Simulation summary

interstitial H in amorphous In-Hf-Zn oxide (In:Hf:Zn = 3:1:2), mean over sites | r²SCAN + transition-state theory (remark: a learned potential made the glass; not checked against measurements; leaves out hops that are too fast for the theory, which lowers the mean) | log10 of the lowest-barrier hop's rate per second (charge +1, the proton moves to another O, at 400 °C): 8.6
O vacancy capturing one H in amorphous In-Zn-O (In:Zn = 1:5), averaged over sites | HSE06 (relaxed in HSE06) + transition-state theory with r²SCAN prefactors (remark: a learned potential made the glass; not checked against measurements; in r2SCAN it would probably ionise first at some sites) | log10 of the lowest-barrier hop's rate per second (charge +1, from H on metal to a hydroxyl, at 100 °C): -2.9 | log10 of the lowest-barrier hop's rate per second (charge +1, from H on metal to a hydroxyl, at 250 °C): 1.7
interstitial N₂ in amorphous InGaZnO_x (In:Ga:Zn = 4:2:3), averaged over sites neighbouring voids | HSE06 + transition-state theory with r²SCAN prefactors (remark: a learned potential made the glass; not checked against measurements; a lower hop is often missed; one hop doesn't show how mobile it is) | log10 of the lowest-barrier hop's rate per second (charge 0, N2 moves to another place, at 100 °C): -13.4 | log10 of the lowest-barrier hop's rate per second (charge 0, N2 moves to another place, at 250 °C): -6.0 | log10 of the lowest-barrier hop's rate per second (charge 0, N2 moves to another place, at 400 °C): -1.9
interstitial H in amorphous Ga2O3, mean over sites | DD-PBE0 + transition-state theory with r²SCAN prefactors (remark: a learned potential made the glass; not checked against measurements; in r2SCAN it would probably ionise first at some sites) | log10 of the lowest-barrier hop's rate per second (charge -1, H moves among the metals, at 100 °C): 0.9
interstitial H in amorphous Al-Sn-Zn oxide (Al:Sn:Zn = 1:2:4), mean over sites | HSE06 (relaxed in HSE06) + transition-state theory with r²SCAN prefactors (remark: a learned potential made the glass; not checked against measurements) | log10 of the lowest-barrier hop's rate per second (charge +1, the proton moves to another O, at 100 °C): 5.5 | log10 of the lowest-barrier hop's rate per second (charge +1, the proton moves to another O, at 250 °C): 7.6 | log10 of the lowest-barrier hop's rate per second (charge +1, the proton moves to another O, at 400 °C): 8.8
F interstitial in 2:1:3 (In:Ga:Zn) amorphous In-Ga-Zn oxide, averaged over sites | r²SCAN + transition-state theory (remark: a learned potential made the glass; not checked against measurements; a lower hop is often missed; one hop doesn't show how mobile it is) | log10 of the lowest-barrier hop's rate per second (charge -1, F moves to another place, at 100 °C): 0.5 | log10 of the lowest-barrier hop's rate per second (charge -1, F moves to another place, at 250 °C): 4.1 | log10 of the lowest-barrier hop's rate per second (charge -1, F moves to another place, at 400 °C): 6.1
V_O in a-In-Si-Zn-O (In:Si:Zn = 3:1:2), averaged over sites | DD-PBE0 + transition-state theory with r²SCAN prefactors (remark: a learned potential made the glass; not checked against measurements) | log10 of the lowest-barrier hop's rate per second (charge +2, the vacancy moves, at 100 °C): 3.1 | log10 of the lowest-barrier hop's rate per second (charge +2, the vacancy moves, at 250 °C): 6.0 | log10 of the lowest-barrier hop's rate per second (charge +2, the vacancy moves, at 400 °C): 7.6
F dopant at the O site of amorphous In-Zn-O with cation ratio In:Zn = 1:2, averaged over sites | HSE06 (relaxed in HSE06) + transition-state theory with r²SCAN prefactors (remark: a learned potential made the glass; not checked against measurements; a lower hop is often missed; one hop doesn't show how mobile it is) | log10 of the lowest-barrier hop's rate per second (charge +1, F moves to another place, at 100 °C): -2.9 | log10 of the lowest-barrier hop's rate per second (charge +1, F moves to another place, at 250 °C): 1.7 | log10 of the lowest-barrier hop's rate per second (charge +1, F moves to another place, at 400 °C): 4.3
H interstitial in 2:1:2 (In:Ga:Zn) amorphous In-Ga-Zn oxide, averaged over sites | HSE06 (relaxed in HSE06) + transition-state theory with r²SCAN prefactors (remark: a learned potential made the glass; not checked against measurements; in r2SCAN it would probably ionise first at some sites) | log10 of the lowest-barrier hop's rate per second (charge -1, H moves among the metals, at 100 °C): 2.3 | log10 of the lowest-barrier hop's rate per second (charge -1, H moves among the metals, at 250 °C): 5.4
interstitial O in amorphous In-Ga-O with an In/Ga atomic ratio of 2/1, averaged over sites | DD-PBE0 + transition-state theory with r²SCAN prefactors (remark: a learned potential made the glass; not checked against measurements; it may sooner change its charge at most sites; a lower hop is often missed) | log10 of the lowest-barrier hop's rate per second (charge 0, the O-O bond passes to another pair of O, at 100 °C): -5.6 | log10 of the lowest-barrier hop's rate per second (charge 0, the O-O bond passes to another pair of O, at 250 °C): -0.3 | log10 of the lowest-barrier hop's rate per second (charge 0, the O-O bond passes to another pair of O, at 400 °C): 2.7
O vacancy capturing one H in amorphous Sn-Zn-O (Sn:Zn = 1:2), averaged over sites | HSE06 + transition-state theory with r²SCAN prefactors (remark: a learned potential made the glass; not checked against measurements) | log10 of the lowest-barrier hop's rate per second (charge +1, H moves among the metals, at 100 °C): -10.5 | log10 of the lowest-barrier hop's rate per second (charge +1, H moves among the metals, at 250 °C): -3.6 | log10 of the lowest-barrier hop's rate per second (charge +1, H moves among the metals, at 400 °C): 0.2
Cl interstitial in 3:1:1 (In:Ga:Zn) amorphous In-Ga-Zn oxide, averaged over sites | HSE06 (relaxed in HSE06) + transition-state theory with r²SCAN prefactors (remark: a learned potential made the glass; not checked against measurements; a lower hop is often missed; one hop doesn't show how mobile it is) | log10 of the lowest-barrier hop's rate per second (charge -1, Cl moves to another place, at 100 °C): -0.8 | log10 of the lowest-barrier hop's rate per second (charge -1, Cl moves to another place, at 250 °C): 3.1 | log10 of the lowest-barrier hop's rate per second (charge -1, Cl moves to another place, at 400 °C): 5.2